Simulation summary

Rhodium incorporated on the gallium sublattice (Rh_Ga) in wurtzite GaN (P6_3mc, #186) (charge 0, spin 1, about C3v symmetry, nucleus: N with 4 Ga at 1.94 to 1.95 Å, 4.93 Å from the atom with the most spin, mean of 6 alike) was studied in PBEsol on HSE06 geometries, where its isotropic ¹⁴N hyperfine coupling a equals 2.47 MHz, its axial ¹⁴N hyperfine coupling b (A∥ = a + 2b) equals 0.39 MHz, its quadrupole coupling eQVzz/h of ¹⁴N equals -0.16 MHz and its net spin on the atom (in its Voronoi cell) equals 0.015 electrons.
Gold incorporated on the aluminum sublattice (Au_Al) in wurtzite AlN (charge +2, spin 1, about C3v symmetry, nucleus: N with 4 Al at 1.87 to 1.90 Å, 2.91 Å from the atom with the most spin, mean of 6 alike) was studied in DFT-HSE06, where its isotropic ¹⁴N hyperfine coupling a equals 1.24 MHz, its axial ¹⁴N hyperfine coupling b (A∥ = a + 2b) equals 1.09 MHz, its quadrupole coupling eQVzz/h of ¹⁴N equals 0.10 MHz, its net spin on the atom (in its Voronoi cell) equals 0.037 electrons, its net s spin on the atom (in its PAW sphere) equals 0.001 electrons and its net p spin on the atom (in its PAW sphere) equals 0.028 electrons.
Within PBEsol on HSE06 geometries, Zn on B's site in c-BN (charge +1, spin 1, about C3v symmetry, nucleus: N with 4 B at 1.56 to 1.57 Å, 2.39 Å from the atom with the most spin, mean of 6 alike) is found to have an isotropic ¹⁴N hyperfine coupling a of 1.25 MHz, an axial ¹⁴N hyperfine coupling b (A∥ = a + 2b) of 1.24 MHz, a quadrupole coupling eQVzz/h of ¹⁴N of 0.19 MHz and a net spin on the atom (in its Voronoi cell) of 0.044 electrons.
Within PBEsol on HSE06 geometries, interstitial rhodium (Rh_i) in β-Si3N4 (P6_3/m, #176) (charge +2, spin 1/2, about Ci symmetry, nucleus: N with 3 Si at 1.78 to 1.80 Å and 1 Rh at 2.29 Å, 2.29 Å from the atom with the most spin, mean of 2 alike, the higher in isotropic coupling's size of 2 such) is found to have an isotropic ¹⁴N hyperfine coupling a of 4.18 MHz, an axial ¹⁴N hyperfine coupling b (A∥ = a + 2b) of 0.79 MHz, a quadrupole coupling eQVzz/h of ¹⁴N of 0.73 MHz and a net spin on the atom (in its Voronoi cell) of 0.010 electrons.